Calculated properties

At the ωB97M-V/SMD//B3LYP-D4 with no outer waters level, the neutral complex [Sb(C2H4NO2)2(OH)(H2O)] in water (distorted pentagonal pyramidal, singlet, ligand bound by 2 amine N and 2 carboxyl O; ligand, in any protonation state: glycinate) shows a smallest Wiberg index between antimony and a coordinated carboxyl oxygen of 0.25, a maximum bond order (Wiberg) between Sb and a coordinated carboxyl O of 0.29, a smallest Wiberg bond order of the Sb–N(amine) bonds to the ligand of 0.37, a maximal Wiberg bond index from Sb to a ligand amine N atom of 0.40, a WBI of the Sb–O(hydroxide) bond of 0.71 and a Wiberg bond index for Sb–O(aqua) of 0.13.